DFT results

1. single Sb adatom on bare Ti-terminated TiN(111): transition-state theory on r2SCAN+rVV10 with rev-vdW-DF2's prefactor (remark: this method missed its lab check on barriers; the program warned about an electronic state; the slab's magnetism may be an artefact; only a scale, as the barrier is under 3 kT) single-path hopping rate in the most favourable direction at 400 °C 1.1e+11 s⁻¹
2. Os adatom on single-layer 1T-ZrS₂: transition-state theory on rev-vdW-DF2 (remark: the same calculation in r2SCAN+rVV10 missed its lab check on barriers; the prefactor is assumed, and may be tenfold off) single-path hopping rate in the most favourable direction at 25 °C 4.2 s⁻¹, single-path hopping rate in the most favourable direction at 100 °C 1500 s⁻¹, single-path hopping rate in the most favourable direction at 250 °C 1.3e+06 s⁻¹, single-path hopping rate in the most favourable direction at 400 °C 5.7e+07 s⁻¹
3. a single Mo adatom on two layers of pseudomorphic Ti on Ta(110): transition-state theory on RPBE with PBEsol's prefactor (remark: not checked against measurements; the added element's arrangement is assumed) single-path hopping rate in the most favourable direction at 25 °C 1.7e+08 s⁻¹, single-path hopping rate in the most favourable direction at 100 °C 1.3e+09 s⁻¹, single-path hopping rate in the most favourable direction at 250 °C 1.3e+10 s⁻¹, single-path hopping rate in the most favourable direction at 400 °C 4.7e+10 s⁻¹
4. one cobalt adatom on a 1×1 commensurate rhodium overlayer two atomic layers thick on Cu(111): transition-state theory on RPBE with r2SCAN+rVV10's prefactor (remark: not checked against measurements; probably depends on the cell's size; the added element's arrangement is assumed; the prefactor is assumed, and may be tenfold off) single-path hopping rate in the most favourable direction at 25 °C 1.1e+10 s⁻¹, single-path hopping rate in the most favourable direction at 100 °C 3.2e+10 s⁻¹, single-path hopping rate in the most favourable direction at 250 °C 1.2e+11 s⁻¹
5. single tin adatom on the silicon (100)-(2×1) surface with one hydrogen atom bonded to every dimer atom: transition-state theory on PBEsol (remark: the same calculation in r2SCAN+rVV10 missed its lab check on barriers; a lower route may have been missed; the prefactor is assumed, and may be tenfold off) single-path hopping rate in the most favourable direction at 25 °C 6.8e-09 s⁻¹, single-path hopping rate in the most favourable direction at 100 °C 0.00014 s⁻¹, single-path hopping rate in the most favourable direction at 250 °C 12 s⁻¹, single-path hopping rate in the most favourable direction at 400 °C 7300 s⁻¹
6. isolated Ag_ad on W(110) (biaxial tension, ε = 3%): transition-state theory on RPBE with r2SCAN+rVV10's prefactor (remark: not checked against measurements) single-path hopping rate in the most favourable direction at 25 °C 8.2e+08 s⁻¹, single-path hopping rate in the most favourable direction at 100 °C 3e+09 s⁻¹, single-path hopping rate in the most favourable direction at 250 °C 1.3e+10 s⁻¹
7. P adatom on bare NiAl(110): transition-state theory on r2SCAN+rVV10 (remark: this method missed its lab check on barriers) single-path hopping rate in the most favourable direction at 25 °C 2.8 s⁻¹, single-path hopping rate in the most favourable direction at 100 °C 840 s⁻¹, single-path hopping rate in the most favourable direction at 250 °C 580000 s⁻¹, single-path hopping rate in the most favourable direction at 400 °C 2.2e+07 s⁻¹
8. a single P adatom on Mo(211): transition-state theory on RPBE with r2SCAN+rVV10's prefactor (remark: the same calculation in r2SCAN+rVV10 missed its lab check on barriers) single-path hopping rate in the most favourable direction at 25 °C 4300 s⁻¹, single-path hopping rate in the most favourable direction at 100 °C 280000 s⁻¹, single-path hopping rate in the most favourable direction at 250 °C 3.2e+07 s⁻¹, single-path hopping rate in the most favourable direction at 400 °C 4.5e+08 s⁻¹
9. Re monomer on Ni(100): transition-state theory on r2SCAN+rVV10 with RPBE's prefactor (remark: this method missed its lab check on barriers; the adatom is metastable, as it's lower once it enters or rearranges the surface) single-path hopping rate in the most favourable direction at 25 °C 6.4e-05 s⁻¹, single-path hopping rate in the most favourable direction at 100 °C 0.15 s⁻¹, single-path hopping rate in the most favourable direction at 250 °C 1100 s⁻¹, single-path hopping rate in the most favourable direction at 400 °C 150000 s⁻¹
10. a single Ru adatom on bare anatase TiO2(101): transition-state theory on rev-vdW-DF2 (remark: the same calculation in r2SCAN+rVV10 missed its lab check on barriers; the search for paths was incomplete; a saddle lies slightly off the traced path; it lies within the top layers, so is no ordinary adatom; assumes that the spin changes freely along the path; the prefactor is assumed, and may be tenfold off) single-path hopping rate in the most favourable direction at 25 °C 6.9e-12 s⁻¹, single-path hopping rate in the most favourable direction at 100 °C 5.7e-07 s⁻¹, single-path hopping rate in the most favourable direction at 250 °C 0.24 s⁻¹, single-path hopping rate in the most favourable direction at 400 °C 350 s⁻¹
11. isolated Mo atom on Ir(111) precovered with 1/4 monolayer of C: transition-state theory on r2SCAN+rVV10 (remark: not checked against measurements; the search for paths was incomplete; a lower route may have been missed; the added element's arrangement is assumed; the prefactor is assumed, and may be tenfold off) single-path hopping rate in the most favourable direction at 25 °C 1e-15 s⁻¹, single-path hopping rate in the most favourable direction at 100 °C 4.9e-10 s⁻¹, single-path hopping rate in the most favourable direction at 250 °C 0.0016 s⁻¹, single-path hopping rate in the most favourable direction at 400 °C 6.9 s⁻¹
12. Na monomer on Al(100): transition-state theory on PBEsol with r2SCAN+rVV10's prefactor (remark: the same calculation in r2SCAN+rVV10 missed its lab check on barriers; only a scale, as the barrier is under 3 kT) single-path hopping rate in the most favourable direction at 250 °C 1.2e+11 s⁻¹, single-path hopping rate in the most favourable direction at 400 °C 2.3e+11 s⁻¹
13. a single Au adatom on Ag(111) under 1.5% of biaxial compression: transition-state theory on PBEsol with r2SCAN+rVV10's prefactor (remark: not checked against measurements; only a scale, as the barrier is under 3 kT) single-path hopping rate in the most favourable direction at 100 °C 9.8e+10 s⁻¹, single-path hopping rate in the most favourable direction at 250 °C 2e+11 s⁻¹, single-path hopping rate in the most favourable direction at 400 °C 2.9e+11 s⁻¹
14. isolated manganese adatom supported on monolayer hexagonal BN: transition-state theory on r2SCAN+rVV10 (remark: this method missed its lab check on barriers; the search for paths was incomplete; the prefactor is assumed, and may be tenfold off; only a scale, as the barrier is under 3 kT) single-path hopping rate in the most favourable direction at 25 °C 5.7e+12 s⁻¹, single-path hopping rate in the most favourable direction at 100 °C 7.3e+12 s⁻¹, single-path hopping rate in the most favourable direction at 250 °C 1e+13 s⁻¹, single-path hopping rate in the most favourable direction at 400 °C 1.4e+13 s⁻¹
15. a single S adatom on bare WC(0001), ending in W: transition-state theory on rev-vdW-DF2 with r2SCAN+rVV10's prefactor (remark: the same calculation in r2SCAN+rVV10 missed its lab check on barriers) single-path hopping rate in the most favourable direction at 25 °C 0.086 s⁻¹, single-path hopping rate in the most favourable direction at 100 °C 53 s⁻¹, single-path hopping rate in the most favourable direction at 250 °C 82000 s⁻¹, single-path hopping rate in the most favourable direction at 400 °C 4.8e+06 s⁻¹
16. B monomer on Rh(111): transition-state theory on PBEsol (remark: the same calculation in r2SCAN+rVV10 missed its lab check on barriers) single-path hopping rate in the most favourable direction at 25 °C 26000 s⁻¹, single-path hopping rate in the most favourable direction at 100 °C 1.4e+06 s⁻¹, single-path hopping rate in the most favourable direction at 250 °C 1.3e+08 s⁻¹, single-path hopping rate in the most favourable direction at 400 °C 1.6e+09 s⁻¹